Calculated properties

compound & symmetry & case & experimental value & theory & remark & theoretical band gap Eg [eV] \\
\hline
BeO2H2 & P42/nmc & - & - & HSE06 & - & 6.6 \\
AlScCO & R-3m & - & - & HSE06 & - & 0.3 \\
Th2Ir4B4C2H & C2 & no spin & - & r2SCAN & - & 0.0 \\
yellow-phase SnCsI3 & - & - & - & HSE06 & - & 2.7 \\
LaTeCl & Pmmn & - & - & HSE06 & - & 2.6 \\
HfLaKO4 & P-421m & - & - & HSE06 & - & 5.6 \\
Ge2As2S & Cc & - & - & r2SCAN+rVV10 & - & 1.1 \\
NiPdIn2 & Fm-3m & - & - & r2SCAN+rVV10 & - & 0.0 \\
FeCoP4 & P21/c & - & - & r2SCAN & - & 0.0 \\
BaRu3C & Pm-3m & - & - & r2SCAN & - & 0.0 \\
ZnNaKO2 & C2/c & - & - & HSE06 & - & 3.5 \\
GaTeCl & Pnnm & - & - & r2SCAN+rVV10 & - & 2.5 \\
NaGe2N3 & Cc & - & - & HSE06 & - & 3.0 \\
CuBiTeSe & P63mc & - & - & HSE06 & - & 0.6 \\
PtCs2H6 & Fm-3m & - & - & HSE06 & - & 4.9 \\
PtSmGe & Pnma & - & - & r2SCAN & 4f levels left out & 0.0 \\
Tl2CO3 & C2/m & - & - & r2SCAN+rVV10 & - & 3.0 \\
LiOH & P-3m1 & - & - & HSE06 & - & 5.9 \\
AgLaSi & I41md & - & - & PBEsol & - & 0.0 \\
HfSiO4 & I41/amd & - & HfSiO4 (amorphous): band gap = 6.0 eV & HSE06 & - & 7.2 \\
Sc3Te4I & Cm & - & - & HSE06 & - & 1.0 \\
RbSnTeCl & Pmm2 & - & - & HSE06 & - & 1.0 \\
BaTl2F4 & I4/mmm & - & - & DD-RSH-CAM with spin-orbit coupling & - & 4.8 \\
2H-MoTe2 & - & - & band gap = 1.0 eV (2H, bulk, indirect) & HSE06 & - & 1.2 \\
HgBiCaO3 & P-3m1 & - & - & HSE06 & - & 0.3 \\
AlZn2LiTe4 & Pnma & - & - & r2SCAN+rVV10 & - & 1.9 \\
AlCa3P3 & Pnma & - & - & r2SCAN & - & 1.2 \\
Na2PdCl4 & P21/c & - & - & HSE06 & - & 2.9 \\
Cr3Si-type PtV3 & - & - & band gap = 0 eV (A15, a metal, no gap) & PBE & - & 0.0 \\
Li15Mg2Ga15O32 & R-3m & - & - & HSE06 & - & 5.7 \\
AcTe & Pm-3m & - & - & r2SCAN+rVV10 & - & 0.0 \\
NbFeMn2O6 & R3 & - & - & r2SCAN+U & - & 1.9 \\